{"compound": "a-In2O3", "system": "O atom (bonded to 3 In at 2.04 to 2.09 Å), non-defective cell, melt-quench realization 5", "method": "HSE06 on r2SCAN geometries", "remark": "such values missed their lab check; a learned potential made the glass", "NQCC C_Q for ¹⁷O [MHz]": 5.09}
{"compound": "amorphous In-Ga-Zn oxide (In:Ga:Zn = 3:2:1)", "system": "O atom (bonded to 3 In and 1 Zn; 2.37 Å from the defect) at an O vacancy holding one H (charge -1; as H on metal; the missing O was bonded to 2 In, 1 Ga and 1 Zn; nearest metals Zn at 1.8 Å, Ga at 2.0 Å, In at 2.2 Å, In at 2.6 Å and In at 3.3 Å)", "method": "LAK on r2SCAN geometries", "remark": "such values missed their lab check; a learned potential made the glass; it may ionize in a larger cell; metals trap two of the electrons, and in HSE06 such forms are almost never as stable as charge +1; includes a lasting rearrangement of the glass", "NQCC C_Q for ¹⁷O [MHz]": -2.42}
{"compound": "amorphous In-Ga-O with In:Ga = 1:5", "system": "O atom (of a hydroxyl; neighbours Ga at 2.10 Å (which has 6 O), In at 2.13 Å (6 O), In at 2.33 Å (5 O); H at 0.980 Å; 0.98 Å from the defect) at interstitial H (charge +1; as a hydroxyl; nearest metals Ga at 2.3 Å, In at 2.4 Å, Ga at 2.5 Å, In at 2.7 Å and Ga at 2.8 Å)", "method": "LAK on r2SCAN geometries", "remark": "such values missed their lab check; a learned potential made the glass", "NQCC C_Q for ¹⁷O [MHz]": 5.21, "quadrupolar asymmetry": 0.87}
{"compound": "a-InGaZnO4", "system": "O atom (bonded to 2 In and 1 Ga; 3.16 Å from the defect) at interstitial H (charge +1; as a hydroxyl; nearest metals Ga at 2.3 Å, In at 2.5 Å, Zn at 2.5 Å, In at 2.8 Å and In at 3.4 Å)", "method": "LAK on r2SCAN geometries", "remark": "such values missed their lab check; a learned potential made the glass; includes a lasting rearrangement of the glass", "NQCC C_Q for ¹⁷O [MHz]": -4.72}
{"compound": "amorphous In-Zn-O with In:Zn = 1:2", "system": "O atom (bonded to 3 In and 1 Zn at 2.01 to 2.23 Å), non-defective cell, melt-quench realization 5", "method": "r²SCAN", "remark": "such values missed their lab check; a learned potential made the glass", "NQCC C_Q for ¹⁷O [MHz]": 2.14, "quadrupolar asymmetry": 0.75}
{"compound": "amorphous In-Zn-O with In:Zn = 1:3", "system": "O atom (bonded to 1 In and 3 Zn; 3.69 Å from the defect) at an O vacancy holding one H (charge +1; as H on metal; the missing O was bonded to 4 Zn; nearest metals Zn at 1.9 Å, Zn at 2.0 Å, Zn at 2.0 Å, Zn at 3.0 Å and Zn at 3.5 Å)", "method": "LAK on r2SCAN geometries", "remark": "such values missed their lab check; a learned potential made the glass", "NQCC C_Q for ¹⁷O [MHz]": 2.94}
{"compound": "amorphous In-Ga-Zn oxide (In:Ga:Zn = 1:2:1)", "system": "O atom (bonded to 1 In and 2 Ga; 2.95 Å from the defect) at an O vacancy (charge +2; the missing O was bonded to 2 Ga and 1 Zn; nearest metals Ga at 2.5 Å, Zn at 2.7 Å, Ga at 2.7 Å, Ga at 2.9 Å and Ga at 3.1 Å)", "method": "LAK on r2SCAN geometries", "remark": "such values missed their lab check; a learned potential made the glass", "NQCC C_Q for ¹⁷O [MHz]": 4.17}
{"compound": "amorphous In-Ga-O with In:Ga = 2:1", "system": "O atom (bonded to 3 In and 1 Ga; 3.65 Å from the defect) at interstitial H (charge +1; as a hydroxyl; nearest metals In at 2.5 Å, Ga at 2.6 Å, In at 2.6 Å, Ga at 2.8 Å and In at 2.8 Å)", "method": "LAK on r2SCAN geometries", "remark": "such values missed their lab check; a learned potential made the glass", "NQCC C_Q for ¹⁷O [MHz]": -3.05}
{"compound": "amorphous Ga-Zn-O with Ga:Zn = 2:1", "system": "O atom (bonded to 2 Ga and 1 Zn; 2.94 Å from the defect) at interstitial H (charge -1; as a hydroxyl; nearest metals Ga at 2.5 Å, Zn at 2.5 Å, Zn at 2.5 Å, Zn at 2.6 Å and Ga at 2.7 Å)", "method": "HSE06 on r2SCAN geometries", "remark": "such values missed their lab check; a learned potential made the glass; metals trap two of the electrons; includes a lasting rearrangement of the glass", "NQCC C_Q for ¹⁷O [MHz]": 5.61}
{"compound": "amorphous In-Ga oxide (In:Ga = 3:1)", "system": "O atom (bonded to 4 In at 2.06 to 2.24 Å), defect-free, quenched sample 7", "method": "r²SCAN", "remark": "such values missed their lab check; a learned potential made the glass", "NQCC C_Q for ¹⁷O [MHz]": -2.10, "quadrupolar asymmetry": 0.53}
{"compound": "a-InGaZnO (In:Ga:Zn = 2:3:1)", "system": "O atom (bonded to 3 Ga at 1.80 to 1.95 Å), non-defective cell, melt-quench realization 5", "method": "HSE06 on r2SCAN geometries", "remark": "such values missed their lab check; a learned potential made the glass", "NQCC C_Q for ¹⁷O [MHz]": 5.17}
{"compound": "amorphous In-Zn-O with In:Zn = 5:1", "system": "O atom (bonded to 3 In and 1 Zn at 2.07 to 2.46 Å), non-defective cell, melt-quench realization 3", "method": "HSE06 on r2SCAN geometries", "remark": "such values missed their lab check; a learned potential made the glass; the sign means little, as η is near 1", "NQCC C_Q for ¹⁷O [MHz]": -3.40}
{"compound": "amorphous In-Zn-O with In:Zn = 1:1", "system": "O atom (bonded to 3 In at 2.11 to 2.13 Å), non-defective cell, melt-quench realization 5", "method": "HSE06 on r2SCAN geometries", "remark": "such values missed their lab check; a learned potential made the glass", "NQCC C_Q for ¹⁷O [MHz]": 3.82}
{"compound": "a-InGaZnO (In:Ga:Zn = 4:1:1)", "system": "O atom (bonded to 3 In and 1 Zn; 2.59 Å from the defect) at interstitial H (charge -1; as H on metal; nearest metals In at 1.9 Å, In at 2.0 Å, In at 2.7 Å, In at 2.9 Å and In at 3.5 Å)", "method": "LAK on r2SCAN geometries", "remark": "such values missed their lab check; a learned potential made the glass; usually not the lowest form at this charge", "NQCC C_Q for ¹⁷O [MHz]": -1.61}
{"compound": "amorphous In-Ga-Zn oxide (In:Ga:Zn = 2:1:3)", "system": "O atom (bonded to 2 In and 2 Zn; 3.64 Å from the defect) at interstitial H (charge +1; as a hydroxyl; nearest metals Zn at 2.4 Å, Zn at 2.5 Å, In at 2.5 Å, Ga at 2.7 Å and In at 2.7 Å)", "method": "HSE06 on r2SCAN geometries", "remark": "such values missed their lab check; a learned potential made the glass; includes a lasting rearrangement of the glass; the sign means little, as η is near 1", "NQCC C_Q for ¹⁷O [MHz]": 2.36}
{"compound": "a-InGaZnO (In:Ga:Zn = 2:1:1)", "system": "O atom (bonded to 1 In, 1 Ga and 1 Zn at 1.91 to 2.16 Å), non-defective cell, melt-quench realization 8", "method": "HSE06 on r2SCAN geometries", "remark": "such values missed their lab check; a learned potential made the glass", "NQCC C_Q for ¹⁷O [MHz]": 5.22}
{"compound": "amorphous In-Zn-O with In:Zn = 2:1", "system": "O atom (bonded to 4 In; 3.04 Å from the defect) at an O vacancy (charge +2; the missing O was bonded to 3 In; nearest metals In at 2.0 Å, In at 2.0 Å, In at 2.2 Å, In at 3.4 Å and In at 3.4 Å)", "method": "LAK on r2SCAN geometries", "remark": "such values missed their lab check; a learned potential made the glass", "NQCC C_Q for ¹⁷O [MHz]": -2.39}
{"compound": "a-InGaZnO (In:Ga:Zn = 1:4:1)", "system": "O atom (of a hydroxyl; neighbours Ga at 1.87 Å (which has 4 O), Ga at 2.15 Å (5 O), In at 2.34 Å (6 O); H at 0.995 Å; 1.0 Å from the defect) at interstitial H (charge +1; as a hydroxyl; nearest metals Ga at 2.2 Å, Zn at 2.4 Å, Ga at 2.7 Å, In at 2.8 Å and In at 2.9 Å)", "method": "HSE06 on r2SCAN geometries", "remark": "such values missed their lab check; a learned potential made the glass; the sign means little, as η is near 1", "NQCC C_Q for ¹⁷O [MHz]": 4.37, "quadrupolar asymmetry": 0.86}
{"compound": "amorphous Ga-Zn-O with Ga:Zn = 1:2", "system": "O atom (bonded to 1 Ga and 2 Zn at 1.84 to 1.89 Å), non-defective cell, melt-quench realization 7", "method": "HSE06 on r2SCAN geometries", "remark": "such values missed their lab check; a learned potential made the glass", "NQCC C_Q for ¹⁷O [MHz]": 4.75}
{"compound": "amorphous In-Ga-Zn oxide (In:Ga:Zn = 3:1:1)", "system": "O atom (bonded to 2 In and 1 Ga at 1.85 to 2.12 Å), defect-free, quenched sample 7", "method": "r²SCAN", "remark": "such values missed their lab check; a learned potential made the glass", "NQCC C_Q for ¹⁷O [MHz]": 4.21, "quadrupolar asymmetry": 0.12}
{"compound": "amorphous In-Ga-Zn oxide (In:Ga:Zn = 5:1:3)", "system": "O atom (bonded to 1 Ga and 3 Zn; 2.87 Å from the defect) at interstitial H (charge +1; as a hydroxyl; nearest metals Zn at 2.3 Å, Zn at 2.4 Å, Zn at 2.6 Å, In at 2.8 Å and Zn at 3.0 Å)", "method": "r²SCAN", "remark": "such values missed their lab check; a learned potential made the glass", "NQCC C_Q for ¹⁷O [MHz]": -1.78, "quadrupolar asymmetry": 0.83}
{"compound": "amorphous Ga-Zn-O with Ga:Zn = 1:5", "system": "O atom (bonded to 1 Ga and 2 Zn; 3.18 Å from the defect) at an O vacancy holding one H (charge -1; as H on metal; the missing O was bonded to 5 Zn; nearest metals Zn at 2.0 Å, Zn at 2.0 Å, Zn at 2.2 Å, Zn at 2.4 Å and Zn at 2.5 Å)", "method": "r²SCAN", "remark": "such values missed their lab check; a learned potential made the glass; it may ionize in a larger cell; metals trap two of the electrons, and in HSE06 such forms are almost never as stable as charge +1", "NQCC C_Q for ¹⁷O [MHz]": 4.52, "quadrupolar asymmetry": 0.21}
{"compound": "a-InGaZnO (In:Ga:Zn = 1:3:6)", "system": "O atom (bonded to 1 Ga and 3 Zn; 3.17 Å from the defect) at interstitial H (charge -1; as a hydroxyl; nearest metals Zn at 2.6 Å, Zn at 2.6 Å, Zn at 2.6 Å, Ga at 2.6 Å and Zn at 2.8 Å)", "method": "HSE06 on r2SCAN geometries", "remark": "such values missed their lab check; a learned potential made the glass; it may ionize in a larger cell; metals trap two of the electrons, and in HSE06 such forms are almost never as stable as charge +1; includes a lasting rearrangement of the glass", "NQCC C_Q for ¹⁷O [MHz]": -2.72}
{"compound": "amorphous In-Ga-O with In:Ga = 1:1", "system": "O atom (bonded to 1 In and 2 Ga; 3.07 Å from the defect) (the lower in coupling of 2 such) at interstitial H (charge -1; as H on metal; nearest metals Ga at 1.5 Å, In at 2.3 Å, Ga at 3.2 Å, In at 3.3 Å and Ga at 3.3 Å)", "method": "LAK on r2SCAN geometries", "remark": "such values missed their lab check; a learned potential made the glass; usually not the lowest form at this charge", "NQCC C_Q for ¹⁷O [MHz]": 4.40}
{"compound": "amorphous In-Ga-Zn oxide (In:Ga:Zn = 1:3:2)", "system": "O atom (bonded to 2 Ga and 2 Zn; 2.78 Å from the defect) at interstitial H (charge +1; as a hydroxyl; nearest metals Zn at 2.3 Å, Ga at 2.3 Å, Zn at 2.8 Å, Ga at 2.9 Å and Ga at 3.0 Å)", "method": "HSE06 on r2SCAN geometries", "remark": "such values missed their lab check; a learned potential made the glass; includes a lasting rearrangement of the glass", "NQCC C_Q for ¹⁷O [MHz]": -2.13}
{"compound": "amorphous In-Ga-O with In:Ga = 1:2", "system": "O atom (bonded to 2 In and 1 Ga at 1.83 to 2.15 Å), non-defective cell, melt-quench realization 5", "method": "HSE06 on r2SCAN geometries", "remark": "such values missed their lab check; a learned potential made the glass", "NQCC C_Q for ¹⁷O [MHz]": 4.87}
{"compound": "amorphous Ga-Zn-O with Ga:Zn = 1:1", "system": "O atom (bonded to 1 Ga and 2 Zn; 3.44 Å from the defect) at an O vacancy with one H 3.9 Å away (charge -1; as H on metal; the missing O was bonded to 3 Ga; the metals nearest to the vacant site are Ga at 1.3 Å, Ga at 1.5 Å, Zn at 1.8 Å, Zn at 3.2 Å and Zn at 3.3 Å)", "method": "LAK on r2SCAN geometries", "remark": "such values missed their lab check; a learned potential made the glass; metals trap two of the electrons", "NQCC C_Q for ¹⁷O [MHz]": 4.78}
{"compound": "amorphous In-Zn-O with In:Zn = 1:5", "system": "O atom (bonded to 4 Zn; 3.36 Å from the defect) at an O vacancy (charge +2; the missing O was bonded to 2 In and 2 Zn; nearest metals Zn at 2.0 Å, In at 2.4 Å, Zn at 2.6 Å, In at 2.9 Å and Zn at 3.3 Å)", "method": "r²SCAN", "remark": "such values missed their lab check; a learned potential made the glass", "NQCC C_Q for ¹⁷O [MHz]": 1.89, "quadrupolar asymmetry": 0.33}
{"compound": "a-InGaZnO (In:Ga:Zn = 5:1:6)", "system": "O atom (bonded to 1 In and 3 Zn; 3.81 Å from the defect) at an O vacancy (charge +2; the missing O was bonded to 1 In, 1 Ga and 2 Zn; nearest metals Zn at 1.9 Å, Zn at 2.2 Å, Ga at 2.4 Å, In at 2.6 Å and Zn at 3.1 Å)", "method": "HSE06 on r2SCAN geometries", "remark": "such values missed their lab check; a learned potential made the glass", "NQCC C_Q for ¹⁷O [MHz]": 1.68}